CsLi3S2 in P-3m1, -2% biaxial strain in the (0001) plane by PBE → mh* (harmonic average over directions) 2.507 m_e
BaSr2Ti3O9 in P4/mmm by LDA (remark: doubtful) → mh* (harmonic average over directions) 1.127 m_e